Computed values

crystal & space group & case & theory & remark & result \\
\hline
ScRuGa3 & Pm-3m & Zn substituting for Ga (14-fold site), 1 in 18 & MS-PBEl & - & density of states within about 0.4 eV of the Fermi energy 0.358 states/eV per atom \\
ZrWO4 & I41/amd & neutral Zr-on-W antisite, 24-atom cell, from the pure elements & DFT-PBEsol & - & defect formation energy -5.84 eV \\
ScPb2BiO6 & P21/c & (010) surface, 11.7 Å film & HISS+SOC & - & electron affinity (EA) 3.97 eV \\
CoPt9Cu2 & P4/mmm & neutral vacancy on the Pt sublattice (site 4 of 4), 48-atom host supercell & DFT-r2SCAN & - & density of states within about 0.4 eV of the Fermi energy 0.834 states/eV per atom; spin polarization near EF -9.82 %; total spin moment ms of the cell 11.96 μ_B; maximum atom-resolved spin moment 2.318 μ_B \\
MgCd4Se5 & Cm & (010) surface, 6.4 Å film & HSE12s & - & electron affinity (EA) 3.74 eV \\
BaCaPt & P4/nmm & - & DFT-r2SCAN & - & E_f -0.72 eV/atom \\
CoNi2Cu & P4/mmm & - & PET-OMat-S (machine-learned potential) & - & arithmetic mean of the Voigt and Reuss shear moduli 83.46 GPa; Hill Young's modulus EH 217.1 GPa; elastic stiffness coefficient c11 321.1 GPa; elastic stiffness coefficient c12 74.72 GPa; elastic stiffness coefficient c13 148.3 GPa; elastic stiffness coefficient c33 245.5 GPa \\
(010) Mg3In2Ga surface & Cmmm & t_film = 20.4 Å & DFT (LDA) & doubtful: it includes the strain energy of another functional's geometry & surface energy σ 0.71 J m⁻² \\
CaPd4In2 & - & (100)-oriented film, roughly 8 angstroms thick, using the ordered phase's crystallographic axes, outermost indium atoms replaced by lead & DFT-HSE06 & - & work function φ 4.16 eV \\
AuBiTe & P213 & - & PET-OMat-S (machine-learned potential) & - & E_f -0.08 eV/atom \\
2H-niobium(IV) selenide & P6_3/mmc & Sb dopant on a Se site, 1-in-36 replacement & PET-OMAD-S (machine-learned potential) & doubtful: it includes the strain energy of another functional's geometry & substitution energy 2.00 eV \\
La4InTe3 & I4/mmm & (100) surface, 12.8 Å film & HSE12 & doubtful: it includes the strain energy of another functional's geometry & surface energy σ 0.50 J m⁻² \\